Computed values

TaSiC$_{2}$ (space group No. 156), ordering with P3m1 symmetry, 38% of pairs unlike
functional: r2SCAN meta-GGA
remark: doubtful: it includes the strain energy of another functional's geometry
energy per atom referenced to the P63mc atomic arrangement: -44.79 meV/atom

HfPt$_{5}$ intermetallic (space group No. 216), at 10 GPa
functional: DFT (PBE)
lattice parameter a: 7.302 angstrom
crystallographic density D$_{x}$: 19.69 g/cm^3
nearest-neighbor distance averaged over all atoms: 2.725 angstrom
average Pt-site bond length (first coordination sphere): 2.773 angstrom

CuAl2 (space group I4/mmm)
functional: PET-MAD-S 1.6 (machine-learned potential)
enthalpy of formation: -0.12 eV per atom
observed: CuAl2 (θ, I4/mcm): formation enthalpy -40.2 kJ/mol

PbFCl-type LaOCl
functional: r2SCAN meta-GGA
computed smallest direct gap: 4.981 eV

indium aluminum oxide (InAlO$_{3}$) (space group No. 221), at 8 GPa
functional: r2SCAN meta-GGA
near-Fermi-level density of states (DOS, window half-width ≈ 0.2 eV): 0.143 states/eV per atom

CaGaGeH (space group No. 156), (0001) biaxial strain, ε$_{∥}$ = +2%, ε$_{⊥}$ = 0
functional: HSE06@PBE
computed energy gap: 0.84 eV

cadmium manganese titanium oxide (CdMnTi$_{2}$O$_{6}$) (space group No. 146)
functional: MACE-MPA-0 (machine-learned potential)
remark: without LO-TO splitting
highest-frequency Γ mode without LO–TO splitting: 673 1/cm

tantalum molybdenum sulfide (TaMoS$_{4}$) (space group No. 187), ε$_{biax}$ = -2.4% in the (0001) plane
functional: PBE+D3(BJ)
lattice parameter a: 3.151 angstrom
unit-cell parameter c: 12.07 angstrom
crystallographic density D$_{x}$: 6.486 g/cm^3
nearest-neighbor distance averaged over all atoms: 2.418 angstrom
minimum first-shell distance around Ta: 2.437 angstrom
largest Ta–ligand distance in the first coordination shell: 2.437 angstrom

ordered Ba$_{0.5}$Ca$_{0.5}$HfO$_{3}$ (space group No. 123)
functional: r2SCAN meta-GGA
computed smallest direct gap: 4.543 eV

RuCu$_{3}$Al$_{8}$ intermetallic (space group No. 21), ε$_{biax}$ = -1% in the (010) plane
functional: DFT (PBE)
near-Fermi-level density of states (DOS, window half-width ≈ 0.4 eV): 0.388 states/eV per atom

sodium niobium chloride (NaNbCl$_{6}$), 2D slab
functional: HSE06@PBE
computed smallest direct gap: 3.993 eV

B2 IrAl (space group No. 221), under uniaxial strain of -1% in the [111] direction
functional: MACE-MPA-0 (machine-learned potential)
remark: without LO-TO splitting
highest-frequency Γ mode without LO–TO splitting: 275 1/cm